1. wurtzite AlN in P6$_{3}$mc, C–Ti defect pair (C$_{\mathrm{N}}$–Ti$_{\mathrm{Al}}$), charge 0, C3v symmetry: RPBE at r²SCAN's lattice bond length r(C–Ti) in the defect centre 1.903 Å